rhombohedral SrMg2Au4Al (R-3m)
functional: r²SCAN
electronic DOS in a window of about ±0.4 eV centered on the Fermi energy: 0.332 states/eV per atom

Ag6Al5 (Cm), neutral Ag vacancy (site 1 of 6), 33-atom cell
functional: HSE12s
electronic DOS in a window of about ±0.4 eV centered on the Fermi energy: 0.278 states/eV per atom